Computed values

hexagonal NiSn (P6₃/mmc, hexagonal)
functional: optB88-vdW
lowest zone-center optical phonon frequency (negative if imaginary): 129.4 1/cm

In5AlP6 (P3m1)
functional: r2SCAN
lowest zone-center optical phonon frequency (negative if imaginary): 36.47 1/cm

tetragonal TlAlS₂ (I4/mcm, tetragonal)
functional: PET-OMat-S (machine-learned potential)
lowest zone-center optical phonon frequency (negative if imaginary): -50.40 1/cm

hexagonal Ti₄In₃ (P6/mmm, hexagonal)
functional: HSE06
lowest zone-center optical phonon frequency (negative if imaginary): 58.76 1/cm

LaIr2P2 (I4/mmm), at 6 GPa
functional: HSE06
lowest zone-center optical phonon frequency (negative if imaginary): 87.40 1/cm

hexagonal Ni₃In (P6₃/mmc, hexagonal), -2.4% strain applied along the [11̄00] axis
functional: PET-OMat-S (machine-learned potential)
lowest zone-center optical phonon frequency (negative if imaginary): 81.19 1/cm

monoclinic MgSnO₃ (P2₁/m, monoclinic), -1.6% strain applied along the [010] axis
functional: HSE06
lowest zone-center optical phonon frequency (negative if imaginary): 94.26 1/cm

monoclinic PbSn₅Se₆ (C2/m, monoclinic), strained +2.4% in shear between [001] and [010]
functional: PBEsol
lowest zone-center optical phonon frequency (negative if imaginary): 18.20 1/cm

CaAlSi (P4/nmm)
functional: PBEsol
lowest zone-center optical phonon frequency (negative if imaginary): 142.9 1/cm
ρ_ab (phonon-limited, 300 K): 19.26 μΩ cm
phonon-limited resistivity along the c axis at 300 K: 39.63 μΩ cm
electron-phonon coupling strength λ: 0.412
mean free path l_e of conduction electrons at 300 K: 6.284 nm

B20 PdAl, biaxial ε_∥ = +2%, (001) plane
functional: HSE06
lowest zone-center optical phonon frequency (negative if imaginary): 116.3 1/cm

rhombohedral In₃Ga₃Al₂As₈ (R3m, rhombohedral)
functional: PET-OMAD-S (machine-learned potential)
lowest zone-center optical phonon frequency (negative if imaginary): 24.40 1/cm
lattice thermal conductivity at 300 K, averaged over x, y and z: 11.12 W/m·K
lattice thermal conductivity perpendicular to the c axis at 300 K: 13.36 W/m·K
lattice thermal conductivity parallel to c (300 K): 6.628 W/m·K
average lattice thermal conductivity of the isotopically pure crystal at 300 K: 11.17 W/m·K

trigonal ZrTaSe₃Te (P3m1, trigonal), P = 4 GPa
functional: r²SCAN+rVV10
lowest zone-center optical phonon frequency (negative if imaginary): 25.73 1/cm

monoclinic AgZn₄Al₂ (C2/m, monoclinic)
functional: PET-OMAD-S (machine-learned potential)
lowest zone-center optical phonon frequency (negative if imaginary): -61.94 1/cm

monoclinic Mg₃HgO₄ (C2/m, monoclinic)
functional: PBEsol
lowest zone-center optical phonon frequency (negative if imaginary): 84.12 1/cm

trigonal In₆N₃PAs₂ (P31m, trigonal), P = 8 GPa
functional: PBEsol
lowest zone-center optical phonon frequency (negative if imaginary): 34.53 1/cm

B20 CoSi, +3% strain applied along the [111] axis
functional: PBEsol
lowest zone-center optical phonon frequency (negative if imaginary): 189.5 1/cm

rhombohedral In₃Al₂P₃As₂ (R3m, rhombohedral), P = 3 GPa
functional: PET-MAD-S 1.6 (machine-learned potential)
lowest zone-center optical phonon frequency (negative if imaginary): 36.06 1/cm

NiCu4 (I4/m), +2.4% biaxial strain in the (001) plane
functional: LDA
lowest zone-center optical phonon frequency (negative if imaginary): 165.5 1/cm

tetragonal Ti₂NbTe₂ (I4/mmm, tetragonal)
functional: vdW-DF2
lowest zone-center optical phonon frequency (negative if imaginary): 47.51 1/cm

Y2ZrN3 (P-3m1)
functional: HSE12s
lowest zone-center optical phonon frequency (negative if imaginary): 135.9 1/cm

trigonal NbSn₂S₂Se₄ (P3m1, trigonal)
functional: r²SCAN+rVV10
lowest zone-center optical phonon frequency (negative if imaginary): 20.80 1/cm

tetragonal Mg₅InSi (P4/mmm, tetragonal)
functional: SevenNet-0 (machine-learned potential)
lowest zone-center optical phonon frequency (negative if imaginary): 71.01 1/cm

orthorhombic PbSiGe₂ (Pmm2, orthorhombic)
functional: GAM
lowest zone-center optical phonon frequency (negative if imaginary): 63.16 1/cm

cubic Zr₃SnO₈ (P4̄3m, cubic)
functional: HSE12s+SOC
lowest zone-center optical phonon frequency (negative if imaginary): 125.7 1/cm

InGaS2Se (Cmc21)
functional: LDA
lowest zone-center optical phonon frequency (negative if imaginary): 36.34 1/cm

Ga5P2Sb3 (I-4m2), on the lattice of Al5P2Sb3
functional: PET-OMat-S+D3(BJ) (machine-learned potential)
lowest zone-center optical phonon frequency (negative if imaginary): 45.36 1/cm

rhombohedral Na₂TiTeO₆ (R3, rhombohedral), -2.4% (0001) biaxial strain, out-of-plane dimension fixed
functional: MACE-MPA-0 (machine-learned potential)
lowest zone-center optical phonon frequency (negative if imaginary): 147.2 1/cm

alpha-ThSi2-type LaGe₂ (I4₁/amd, tetragonal), +1% strain applied along the [001] axis
functional: r2SCAN
lowest zone-center optical phonon frequency (negative if imaginary): 59.18 1/cm

Zn2ScNO2 (Cmc21), on the lattice of Zn2GaNO2
functional: PBEsol
lowest zone-center optical phonon frequency (negative if imaginary): 99.10 1/cm

GaAlIn2PAs3 (Pmm2)
functional: r2SCAN
lowest zone-center optical phonon frequency (negative if imaginary): 57.12 1/cm

Sc2CrMn2Fe (C2/m)
functional: MACE-MPA-0 (machine-learned potential)
lowest zone-center optical phonon frequency (negative if imaginary): 108.5 1/cm

monoclinic HfSiGe₂O₈ (C2/m, monoclinic)
functional: r2SCAN
lowest zone-center optical phonon frequency (negative if imaginary): 44.67 1/cm